Calculations on a neutral vacancy on the Ta sublattice (V(Ta)) (12-fold site) in tetragonal B2 Ta3 in P4/mbm (30-atom supercell, B-rich conditions) with PET-MAD-S 1.6 (machine-learned potential) yield a formation energy of 1.43 eV.

Calculations on the (100) face of orthorhombic Ge1 Pt2 Si1 in Pmn2_1 (thickness t = 5.5 Å) with DFT-PBE yield a density of states within about 0.2 eV of the Fermi level of 0.456 states/eV per atom.